First-principles data

compound  symmetry  system  theory  remark  result
FePt$_3$Ni$_2$  P2/m, #10  +1.6% biaxial strain in the (001) plane  PET-OMat-S (machine-learned potential)  -  strain-induced change in total energy 4.398 meV/atom; average in-plane stress (σ$_{xx}$ + σ$_{yy}$)/2 (tensile > 0) 2.889 GPa
Sb$_2$S$_3$ (antimony(III) sulfide)  R-3m, #166  +2.4% biaxial strain in the (0001) plane  PBE+D3(BJ)  -  strain-induced change in total energy 8.766 meV/atom; average in-plane stress (σ$_{xx}$ + σ$_{yy}$)/2 (tensile > 0) 2.438 GPa
Zr$_3$GeO$_8$  I-42m, #121  +2% uniaxial strain along [110]  rigid-ion Morse (force field)  -  strain-induced change in total energy 2.525 meV/atom; uniaxial stress (tension positive) 3.651 GPa
ordered Zn$_{0.5}$Cd$_{0.5}$Te  P3m1, #156  -1.5% uniaxial strain along [11-20]  PET-OMat-S (machine-learned potential)  -  strain-induced change in total energy 1.004 meV/atom; uniaxial stress (tension positive) -0.655 GPa
CaCdPb  P-62m, #189  -1% uniaxial strain along [1-100]  MACE-MPA-0 (machine-learned potential)  -  strain-induced change in total energy 0.318 meV/atom; uniaxial stress (tension positive) -0.363 GPa
cuprite dicopper oxide  -  +2% uniaxial strain along [110], other dimensions held  rigid-ion Morse (force field)  -  strain-induced change in total energy 2.064 meV/atom; uniaxial stress (tension positive) 2.527 GPa
Ga$_3$AsSb$_2$  I-4m2, #119  +1.5% biaxial strain in the (001) plane  LAK  doubtful  strain-induced change in total energy 4.224 meV/atom
ordered Ge$_{0.75}$Si$_{0.25}$  R3m, #160  +3.6% shear strain between [0001] and [11-20]  Tersoff (force field)  -  strain-induced change in total energy 4.630 meV/atom; stress in shear 1.867 GPa
elpasolite (dipotassium sodium hexafluoroaluminate)  -  +3% biaxial strain in the (110) plane, other dimensions held  revPBE+D3(BJ)  -  strain-induced change in total energy 7.898 meV/atom; average in-plane stress (σ$_{xx}$ + σ$_{yy}$)/2 (tensile > 0) 2.831 GPa
ordered PbSe$_{0.2}$Te$_{0.8}$  R-3m, #166  -4.5% uniaxial strain along [11-20]  DFT (LDA)  -  strain-induced change in total energy 11.88 meV/atom; uniaxial stress (tension positive) -2.624 GPa
ScCdInO$_4$  R3m, #160  +1.6% biaxial strain in the (0001) plane  AM05  -  strain-induced change in total energy 5.665 meV/atom; average in-plane stress (σ$_{xx}$ + σ$_{yy}$)/2 (tensile > 0) 3.876 GPa
CuInO$_2$ (copper indium oxide)  P3m1, #156  +1% uniaxial strain along [0001]  PET-OMAD-S (machine-learned potential)  -  strain-induced change in total energy 0.365 meV/atom; uniaxial stress (tension positive) 0.829 GPa
zinc-blende AlP  F-43m  -4.5% uniaxial strain along [110]  GFN1-xTB (tight binding)  -  strain-induced change in total energy 15.19 meV/atom; uniaxial stress (tension positive) -5.184 GPa
hexagonal rubidium magnesium fluoride  -  +1.2% biaxial strain in the (0001) plane  DFT-PBEsol  -  strain-induced change in total energy 0.996 meV/atom; average in-plane stress (σ$_{xx}$ + σ$_{yy}$)/2 (tensile > 0) 1.414 GPa
ordered In$_{0.5}$Ga$_{0.5}$As$_{0.5}$Sb$_{0.5}$  P3m1, #156  -1.2% biaxial strain in the (0001) plane  MACE-MPA-0 (machine-learned potential)  -  strain-induced change in total energy 2.560 meV/atom; average in-plane stress (σ$_{xx}$ + σ$_{yy}$)/2 (tensile > 0) -1.136 GPa
SnGa$_4$Se$_7$  Pc, #7  +1% uniaxial strain along [001]  DFT-r2SCAN  -  strain-induced change in total energy 0.354 meV/atom; uniaxial stress (tension positive) 0.514 GPa
orthorhombic tridymite (silicon dioxide)  C222$_1$, #20  -0.8% biaxial strain in the (100) plane  non-SCC DFTB (tight binding)  -  strain-induced change in total energy 0.539 meV/atom; average in-plane stress (σ$_{xx}$ + σ$_{yy}$)/2 (tensile > 0) -0.776 GPa
Ba$_2$TiSnO$_6$  P4/mmm, #123  -2.25% biaxial strain in the (001) plane, other dimensions held  DFT-PBEsol  doubtful  strain-induced change in total energy 19.02 meV/atom
HfSn$_3$Se$_6$S$_2$  -  2D form, -1.5% biaxial strain in its plane  PET-MAD-S 1.6+D3(BJ) (machine-learned potential)  -  strain-induced change in total energy 4.917 meV/atom; average in-plane stress (tensile positive) -1.313 N/m
ordered Ga$_{0.5}$Al$_{0.5}$P$_{0.5}$As$_{0.5}$  P3m1, #156  -0.5% biaxial strain in the (0001) plane  GFN1-xTB (tight binding)  -  strain-induced change in total energy 0.488 meV/atom; average in-plane stress (σ$_{xx}$ + σ$_{yy}$)/2 (tensile > 0) -0.707 GPa
Co (cobalt)  Fm-3m, #225  +0.5% biaxial strain in the (110) plane  MEAM (force field)  -  strain-induced change in total energy 0.604 meV/atom; average in-plane stress (σ$_{xx}$ + σ$_{yy}$)/2 (tensile > 0) 1.743 GPa
fcc titanium  -  +3% biaxial strain in the (110) plane, other dimensions held  GFN1-xTB (tight binding)  -  strain-induced change in total energy 36.15 meV/atom; average in-plane stress (σ$_{xx}$ + σ$_{yy}$)/2 (tensile > 0) 9.135 GPa
NbS2  -  sheet, +3% uniaxial strain in its plane, at right angles to a shortest lattice vector  PET-OMAD-S (machine-learned potential)  -  strain-induced change in total energy 6.330 meV/atom; in-plane uniaxial stress (+ tensile, − compressive) 2.017 N/m
ordered W$_{0.25}$Mo$_{0.75}$Se$_{0.5}$Te$_{1.5}$  Pm, #6  +1% biaxial strain in the (001) plane  rev-vdW-DF2  -  strain-induced change in total energy 2.286 meV/atom; average in-plane stress (σ$_{xx}$ + σ$_{yy}$)/2 (tensile > 0) 1.570 GPa
Ga4Al2N3P3  Cm  -4.5% biaxial strain in the (100) plane  MACE-MPA-0 (machine-learned potential)  -  strain-induced change in total energy 27.18 meV/atom; average in-plane stress (σ$_{xx}$ + σ$_{yy}$)/2 (tensile > 0) -6.320 GPa
Sc$_6$GaN$_7$  Immm, #71  +0.5% biaxial strain in the (001) plane  SevenNet-l3i5 (machine-learned potential)  -  strain-induced change in total energy 0.735 meV/atom; average in-plane stress (σ$_{xx}$ + σ$_{yy}$)/2 (tensile > 0) 2.071 GPa
Ga$_4$Al$_4$NP$_7$  Cm, #8  +3.6% shear strain between [001] and [010]  DFT (LDA)  -  strain-induced change in total energy 4.258 meV/atom; stress in shear 2.038 GPa
ordered AlAs$_{0.8}$Sb$_{0.2}$  I-4m2, #119  +1% biaxial strain in the (001) plane  PET-MAD-S 1.6 (machine-learned potential)  -  strain-induced change in total energy 1.440 meV/atom; average in-plane stress (σ$_{xx}$ + σ$_{yy}$)/2 (tensile > 0) 0.949 GPa
NiCuAl  Cm, #8  -2.4% uniaxial strain along [001]  MACE-MPA-0 (machine-learned potential)  -  strain-induced change in total energy 2.576 meV/atom; uniaxial stress (tension positive) -3.012 GPa
beta-silicon nitride  -  +1.5% uniaxial strain along [0001], other dimensions held  DFT-PBEsol  doubtful  strain-induced change in total energy 3.708 meV/atom
PtPdSi  F-43m, #216  +1.5% uniaxial strain along [001]  PET-MAD-S 1.6 (machine-learned potential)  -  strain-induced change in total energy 1.205 meV/atom; uniaxial stress (tension positive) 1.550 GPa
Si2CGe  Pm  +2.4% uniaxial strain along [001]  PET-OMat-S (machine-learned potential)  -  strain-induced change in total energy 4.398 meV/atom; uniaxial stress (tension positive) 3.802 GPa